Simulation summary

Within DFT-r2SCAN, Ni2In-type dicobalt germanide is found to have a maximum on-site magnetic moment of 1.57 μB, a saturation magnetization of 0.00 T, a modulus of the electron spin polarization P(E_F) of 0.00 % and a min(E_non-FM) − E_FM of -34 meV per magnetic atom.

Within DFT-r2SCAN, Mn3NiSi4 (space group R3, No. 146) is found to have a maximum on-site magnetic moment of 1.85 μB, a saturation magnetization of 0.66 T, a modulus of the electron spin polarization P(E_F) of 73 % and a min(E_non-FM) − E_FM of 11 meV per magnetic atom.